Task: estimate the r2SCAN result for the TiC (B1) Σ3(111̄)/(1̄1̄5)[11̄0] ATGB (remark: not checked against measurements).
Answer: work of decohesion to relaxed, pristine free surfaces 6.57 J m⁻² and bulk work of separation W_sep for the same planes as the GB 8.96 J m⁻²

Q: What does DD-r2SCAN give for the Hᵢ–Zr_Hf center in m-HfO₂ (net spin 0 μB at charge +1 and 1 μB at charge 0) (remark: one charge is never the lowest (negative U); from an extrapolated curve; such barriers missed their lab check, and real ones can be far lower)?
A: The classical e⁻ capture barrier (CCD curve crossing, q_initial = +1) is 0.00 eV and the Marcus barrier for conduction-band electron capture by the +1 charge state is 0.00 eV.

Q: What does RPBE//r2SCAN+rVV10 give for the ligand transfer F* + Zn(C2H5)2 → C2H5* + ZnF(C2H5), which hands C2H5 to a top Zn atom (originally bonded to 4 F and 1 O) on fluorinated wurtzite ZnO(101̄0) with 11.9 F/nm² (1.34 nm² cell) (remark: not checked against measurements; other bonds change too; the surface is metastable, as it has a lower form)?
A: The reaction energy ΔE = E(separated products) − E(separated reactants) is 0.41 eV, the ΔE from separated reactants to adsorbed products, prior to desorption is 0.78 eV and the product desorption energy is -0.37 eV.

Task: estimate the ωB97M-V//PBE0-D3(BJ) in PySCF result for the gas-phase reaction SnBr4 → SnBr3 + Br.
Answer: bond-breaking enthalpy at 298 K 279.5 kJ/mol

Task: estimate the HSE06 result for ScAg2 (I4/mmm) (r2SCAN structure).
Answer: resistivity–mean free path product for transport along a, constant-λ approximation 16.0 ×10⁻¹⁶ Ω m², ρ₀λ product along c (constant mean free path approximation) 18.7 ×10⁻¹⁶ Ω m² and ρλ product (constant mean free path, from the direction-averaged conductivity) 16.8 ×10⁻¹⁶ Ω m²

Task: estimate the RPBE on rescaled r2SCAN geometries result for O trapped at a vacancy of Al in TiAl (P4/mmm) (remark: not checked against measurements; run without spin, though r2SCAN would give the crystal moments).
Answer: base-10 logarithm of the number of vacancies per host atom needed to bind half of the oxygen atoms at 100 °C -19.9, base-10 logarithm of the number of vacancies per host atom needed to bind half of the oxygen atoms at 400 °C -11.4 and base-10 logarithm of the number of vacancies per host atom needed to bind half of the oxygen atoms at 800 °C -7.6

Task: estimate the r2SCAN result for the Pd_Zr defect in m-ZrO₂ (charge 0) (remark: such values missed their lab check, which had only other elements).
Answer: initial-state ΔBE(Zr 3d) vs. defect-free crystal (single atom at r = 3.2 Å from defect center) 0.03 eV, initial-state ΔBE(Zr 3d) vs. defect-free crystal (single atom at r = 3.3 Å from defect center) 0.10 eV, initial-state Zr 3d ΔBE referenced to the defect-free host (1 atom, distance to defect center 3.4 Å, algebraic minimum over 2 nonequivalent sites at that distance) -0.02 eV, initial-state chemical shift of the zirconium 3d binding energy, referenced to the perfect lattice, for the atom with the higher value of 2 distinct kinds lying 3.4 Å from the centre of the defect 0.04 eV, initial-state ΔBE(Zr 3d) vs. defect-free crystal (single atom at r = 3.6 Å from defect center) -0.10 eV and initial-state ΔBE(Zr 3d) vs. defect-free crystal (single atom at r = 3.7 Å from defect center) -0.20 eV

Q: What does rev-vdW-DF2 with HSE06 band edges give for Ge on Ga's site in zinc-blende GaP (F-43m) (with the pure elements as reservoirs) (remark: not checked against measurements)?
A: The ΔHf (EF = E_VBM + Eg/2) is 1.21 eV and the energetically most favorable charge state, Fermi level halfway between VBM and CBM is 1 e.